trigonal CdMn2Cl6 (#162) by r2SCAN+rVV10 → volume 23.3 Å³/atom